Calculated properties

[HSE06 on r2SCAN geometries] AlAs (space group F-43m, no. 216), constant hydrostatic P = 8 GPa, tension ∥ [100], other σij relaxed, σ and ε referenced to the state under P alone (remark: past the first instability in r2SCAN; on a coarse k-mesh that may miss the band edges): band gap (at r2SCAN's highest stress) = 0.00 eV
[HSE06 on r2SCAN+rVV10 geometries] BN (space group P63/mmc), layered hexagonal structure, in tension along [10-10], other stresses relaxed (remark: on a coarse k-mesh that may miss the band edges): band gap (at r2SCAN+rVV10's highest stress) = 4.98 eV
[r2SCAN] SiC (space group P63mc, no. 186), cleavage along the (10-14) plane, 4H, interlayer spacing 0.16 Å at the cut, complementary Si- and C-terminated faces (remark: on a k-mesh that may miss the band edges): calculated band gap (at a rigid opening of 0.15 Å) = 2.54 eV, calculated band gap (at a rigid opening of 0.3 Å) = 2.28 eV, calculated band gap (at a rigid opening of 0.45 Å) = 1.76 eV, calculated band gap (at a rigid opening of 0.6 Å) = 1.16 eV, calculated band gap (at a rigid opening of 0.68 Å) = 0.83 eV, calculated band gap (at a rigid opening of 0.8 Å) = 0.38 eV